β-Si3N4(0001) with 6.0 NH2 and 6.0 NH per nm², reaction N-SiH2(NH2)* + NH3 → N-SiH(NH2)2* + H2 (co-reactant's ligand exchange; following N-H* + SiH2(NEt2)2 → N-SiH2(NEt2)* + HNEt2 and then N-SiH2(NEt2)* + NH3 → N-SiH2(NH2)* + HNEt2; the grafted Si is bonded to one NH of the surface), 1.50 nm² cell
functional: HSE06-D3(BJ)//r2SCAN+rVV10 with a CCSD(T) cluster correction
remark: r2SCAN+rVV10 missed its lab check on barriers
activation energy Ea measured from the adsorbed state: 1.58 eV
barrier height measured from the separated reactants: 1.19 eV
E(TS) − E(adsorbed products): 1.76 eV